{"compound": "bare alpha-Al2O3 (0001)", "system": "F atom (bonded to Xe, and to Al of the surface) of intact adsorbed XeF2, 0.73 nm⁻² coverage", "method": "r²SCAN ΔSCF on r²SCAN+rVV10 geometries", "remark": "not checked against measurements; at best metastable, as a reacted form is lower; less sure, as electrons probably drifted into a level that the hole pulls down", "F 1s binding energy shift relative to F bonded to Xe in gas-phase XeF2 [eV]": -0.47, "screening contribution to the F 1s binding energy shift with respect to F bound to Xe in gaseous XeF2 [eV]": -1.15}
{"compound": "cubic O3Y2", "system": "diffusion of interstitial Ge, path: the lowest for long-range travel, charge 0", "method": "HSE06 hybrid DFT", "remark": "a rival form or path lies close; not checked against measurements", "pressure derivative of the migration barrier, dE_m/dP [Å^3]": 1.6, "biaxial strain sensitivity of the activation energy for migration, (001) plane, tension positive, signed minimum over orientations [meV/%]": -148, "highest slope of migration energy vs. tensile biaxial strain in the (001) plane among hop orientations [meV/%]": 145, "lower limit over orientations of the slope of hopping barrier versus tensile strain, uniaxial loading along [110] [meV/%]": -83, "largest (most positive) strain coefficient of the migration energy among orientations, under uniaxial tension along [110] [meV/%]": 104}
{"compound": "slab model of the orthorhombic Pca21 ZrO2 (001) surface (free-standing, 2 cation layers)", "system": "1 by 2 cell, polar axis c, positive face gains and negative face loses 1 O²⁻ per 53 Å² cell, face names follow the film's polarization when cut", "method": "PBEsol on r²SCAN+rVV10 geometries", "remark": "not checked against measurements", "energy of the uncleaved crystal above the bulk monoclinic phase (space group P21/c) [meV per cation]": 52.3}
{"compound": "Mo(N(CH3)2)4 adsorbed on Mo(321)", "method": "rev-vdW-DF2", "remark": "this method missed its lab check; some starts fell apart, so it may be short-lived", "E_ads (negative if bound) [eV]": -4.31, "formation energy relative to Mo(s), CH4(g), NH3(g) and H2(g) [eV]": 4.89}
{"compound": "SiO2(101) surface (α-cristobalite) bearing 4.9 OH/nm² as single silanols", "system": "reaction O-SiH2(NEt2)* + H2O → O-SiH2(OH)* + HNEt2 (co-reactant's ligand exchange; following O-H* + SiH2(NEt2)2 → O-SiH2(NEt2)* + HNEt2; the grafted Si is bonded to one O of the surface), A = 1.63 nm² per surface cell", "method": "rev-vdW-DF2//r²SCAN+rVV10", "remark": "not checked against measurements", "precursor-state adsorption energy before reaction (negative = bound) [eV]": -0.64, "reaction energy from separated reactants to separated products [eV]": -0.20, "energy of reaction from isolated reactants to isolated products, at the best site identified [eV]": -0.43, "pre-desorption reaction energy, from separated reactants to adsorbed products [eV]": -1.06, "desorption energy of the gaseous product [eV]": 0.86}
{"compound": "Ag", "space_group": "Fm-3m", "system": "vacancy of Ag", "method": "RPBE", "remark": "the same calculation in PBEsol missed its lab check", "isotropic elastic dipole (positive for lattice expansion) [eV]": -2.4}
{"compound": "clean m-HfO2(-111)", "system": "Si atom (in F3Si; bonded to 3 F, and to O of the surface) of reacted SiF4 (split into F3Si (on Hf and O) and F (on Hf)), 0.76 nm⁻² coverage", "method": "PBEsol ΔSCF on r²SCAN+rVV10 geometries", "remark": "not checked against measurements; other products may be lower", "Si 2p3/2 chemical shift referenced to the silicon atom bonded to 4 F in the free SiF4 molecule [eV]": -2.20}
{"compound": "gas-phase reaction B(NHMe)3 → BH(NHMe)2 + HN=CH2", "method": "transition-state theory on PBE0-D3(BJ)", "remark": "not checked against measurements", "log10 of the high-pressure-limit rate constant in s⁻¹ at 200 °C": -22.7, "log10 of the high-pressure-limit rate constant in s⁻¹ at 300 °C": -16.5, "log10 of the high-pressure-limit rate constant in s⁻¹ at 400 °C": -12.2}